- Na2Li2HfO4 in C2/m, monoclinic: DFT-r2SCAN (remark: doubtful) direction-averaged hole mass mh (harmonic mean) 1.431 m0